Computed values

| compound | space group | system | theory | remark | result | measured |
|---|---|---|---|---|---|---|
| ZnInGaO4 | R3m | Bi on Ga's site | r²SCAN with HSE06 band edges | further charges may be stable | ε(+2/+1) − Ev 1.14 eV; Ec − ε(+2/+1) 1.87 eV | - |
| Hf3O3N2 | Cm | O vacancy, site 2a at 0.81 0 0.32 | r²SCAN with HSE06 band edges | further charges may be stable | ε(+2/+1) − Ev 2.09 eV; Ec − ε(+2/+1) 2.34 eV; ε(+1/0) − Ev 2.80 eV; Ec − ε(+1/0) 1.62 eV | - |
| Ca₂BiF | P2₁/c | Fᵢ defect | hybrid DFT (HSE06) | - | ε(+1/-1) − Ev 0.46 eV; Ec − ε(+1/-1) 1.10 eV | - |
| stannite-type CuZn₂InSe₄ | - | Hᵢ defect | hybrid DFT (HSE06) | - | ε(+1/-1) − Ev 1.26 eV; Ec − ε(+1/-1) 0.18 eV | - |
| scheelite-type lutetium orthovanadate | I4₁/a | interstitial vanadium | r²SCAN with HSE06 band edges | - | ε(+5/+4) − Ev 1.26 eV | - |
| β-tellurium trioxide | - | Ni_Te defect | hybrid DFT (HSE06) | - | ε(+4/+3) − Ev 0.29 eV; Ec − ε(+4/+3) 2.64 eV | - |
| Al4Sb3As | P-43m | interstitial H | DD-RSH-CAM | - | ε(+1/-1) − Ev 0.67 eV; Ec − ε(+1/-1) 0.80 eV | - |
| BaBi₂B₄O₁₀ | P2₁/c | vanadium substitutional on Bi, site 4e at 0.27 0.65 0.63 | r²SCAN with HSE06 band edges | - | ε(+2/+1) − Ev 2.10 eV; Ec − ε(+2/+1) 2.60 eV; ε(+1/0) − Ev 2.19 eV; Ec − ε(+1/0) 2.50 eV; ε(0/-1) − Ev 3.29 eV; Ec − ε(0/-1) 1.41 eV | - |
| AgIn₃P₂Se₂ | P4̄m2 | Gd_Ag defect | r²SCAN+rVV10 with HSE06 band edges | further charges may be stable; 4f levels left out | ε(+2/+1) − Ev 0.90 eV; Ec − ε(+2/+1) 0.04 eV; ε(+1/0) − Ev 0.93 eV; Ec − ε(+1/0) 0.01 eV | - |
| CaPt3O6 | Cmmm | O vacancy, site 8p at 0.21 0.37 0 | hybrid DFT (HSE06) | - | ε(0/-1) − Ev 0.33 eV; Ec − ε(0/-1) 0.78 eV | - |
| Ga₃AlSb₄ | P4̄3m | Hᵢ defect | DD-RSH-CAM | - | ε(+1/-1) − Ev 0.44 eV; Ec − ε(+1/-1) 0.66 eV | - |
| Y2ScN3 | P-3m1 | Mn on Sc's site | hybrid DFT (HSE06) | - | ε(+1/0) − Ev 0.37 eV; Ec − ε(+1/0) 0.63 eV; ε(0/-1) − Ev 0.73 eV; Ec − ε(0/-1) 0.26 eV | - |
| Sr₆TiO₈ | Fm3̄m | Hᵢ defect | DD-RSH-CAM | further charges may be stable | ε(+1/-1) − Ev 4.83 eV; Ec − ε(+1/-1) 1.41 eV | - |
| MgB₂C₂ | Cmce | Bᵢ defect | hybrid DFT (HSE06) | further charges may be stable | ε(+3/+1) − Ev 0.59 eV; Ec − ε(+3/+1) 1.31 eV; ε(+1/-1) − Ev 1.07 eV; Ec − ε(+1/-1) 0.82 eV; ε(-1/-2) − Ev 1.68 eV; Ec − ε(-1/-2) 0.21 eV | - |
| zinc-blende InAs | F-43m | Sn on As's site | DD-RSH-CAM | further charges may be stable | ε(+1/0) − Ev 0.07 eV; Ec − ε(+1/0) 0.40 eV | - |
| stannite Cu₂BeSnS₄ | - | Cu_Sn defect | hybrid DFT (HSE06) | - | ε(0/-1) − Ev 0.23 eV; Ec − ε(0/-1) 0.93 eV; ε(-1/-2) − Ev 0.70 eV; Ec − ε(-1/-2) 0.45 eV | - |
| a-Ta₂O₅ | - | Agᵢ defect, mean over sites | hybrid DFT (HSE06) | this method failed its lab check; a learned potential made the glass; the carrier often lies away from the defect | ε(+3/+2) − Ev 1.36 eV; Ec − ε(+3/+2) 3.52 eV; ε(+3/+1) − Ev 1.18 eV; Ec − ε(+3/+1) 3.71 eV | - |
| InGaAlSb₃ | Imm2 | Hᵢ defect | hybrid DFT (HSE06) | - | ε(+1/-1) − Ev 0.56 eV; Ec − ε(+1/-1) 0.39 eV | - |
| Ga₃Al₂P₃S₃ | Pmm2 | Va_Ga defect, site 1a at 0 0 0 | hybrid DFT (HSE06) | - | ε(-2/-3) − Ev 1.45 eV; Ec − ε(-2/-3) 1.22 eV | - |
| RuAsP | Pmn21 | As vacancy | DD-RSH-CAM | - | ε(0/-1) − Ev 0.41 eV; Ec − ε(0/-1) 0.36 eV | - |
| cadmoselite (cadmium selenide) | - | Ti_Cd defect | DD-RSH-CAM | - | ε(+2/+1) − Ev 0.34 eV; Ec − ε(+2/+1) 1.77 eV; ε(+1/0) − Ev 1.53 eV; Ec − ε(+1/0) 0.58 eV | CdSe (P63mc): defect level above the valence band = 1.69 eV (for Ti, donor (0/+), substitutional on cation site) |
| YSbS₃ | P2₁/m | Sᵢ defect | hybrid DFT (HSE06) | further charges may be stable | ε(0/-2) − Ev 0.57 eV; Ec − ε(0/-2) 0.82 eV | - |
| a-ZrO₂ | - | Ptᵢ defect, mean over sites | hybrid DFT (HSE06) | this method failed its lab check; a learned potential made the glass | ε(+3/+2) − Ev 1.03 eV; Ec − ε(+3/+2) 4.18 eV; ε(+2/+1) − Ev 3.33 eV; Ec − ε(+2/+1) 1.87 eV; ε(+1/0) − Ev 2.36 eV; Ec − ε(+1/0) 2.85 eV | - |
| SrZr₆O₂F₂₂ | P6₃mc | Nb_Zr defect, site 6c at 0.17 0.83 0.38 | hybrid DFT (HSE06) | The perfect crystal gains by a distortion that a defect or a carrier set off in another calculation, so it is probably unstable at 0 K, and these numbers are for the undistorted form | ε(0/-1) − Ev 5.81 eV; Ec − ε(0/-1) 0.97 eV | - |
| TaI₂Cl₃ | P1̄ | Mo_Ta defect | hybrid DFT (HSE06) | - | ε(+1/0) − Ev 0.26 eV | - |
| zincblende gallium arsenide | F4̄3m | Asᵢ defect | hybrid DFT (HSE06) | - | ε(+2/+1) − Ev 0.06 eV; Ec − ε(+2/+1) 1.29 eV; ε(+1/0) − Ev 0.48 eV; Ec − ε(+1/0) 0.87 eV; ε(0/-1) − Ev 0.99 eV; Ec − ε(0/-1) 0.36 eV | - |
| SbO(AsO4) | P212121 | W on Sb's site | r²SCAN with HSE06 band edges | further charges may be stable | ε(+1/0) − Ev 3.06 eV; Ec − ε(+1/0) 0.91 eV | - |
| La₄N₂Se₃ | C2/c | Mn_La defect, site 8f at 0.16 0.42 0.57 | r²SCAN+rVV10 with HSE06 band edges | further charges may be stable | ε(+3/+2) − Ev 0.39 eV | - |
| stannite copper zinc germanium sulfide | - | Al_Ge defect | hybrid DFT (HSE06) | - | ε(0/-1) − Ev 0.09 eV; Ec − ε(0/-1) 1.55 eV | - |
| Cd3SiO5 | P4/nmm | interstitial O | r²SCAN with HSE06 band edges | - | ε(0/-2) − Ev 2.51 eV; Ec − ε(0/-2) 0.01 eV | - |
| sinoite (disilicon dinitride oxide) | - | vanadium substitutional on Si | DD-RSH-CAM | this method failed its lab check on such levels | ε(+1/0) − Ev 1.86 eV; Ec − ε(-1/-2) 0.86 eV | - |
| lanthanum niobate | I4₁/a | Va_O defect | DD-RSH-CAM | - | ε(-1/-2) − Ev 5.99 eV; Ec − ε(-1/-2) 1.06 eV | - |